DFT results

formula, space group, case, theory, remark, ¹⁷O quadrupolar coupling constant C_Q [MHz]
HfO2, Pca21, "Si on Hf's site next to a vacancy of O, charge +1, spin 1/2, on the O site with 4 Hf at a mean 2.18 Å, about C1 symmetry, nucleus: O with 4 Hf at 2.12 to 2.32 Å, 4.11 Å from the atom with the most spin", DD-PBE0 on HSE06 geometries, "the electron may be partly the host's own; the sign means little, as η is near 1", -1.16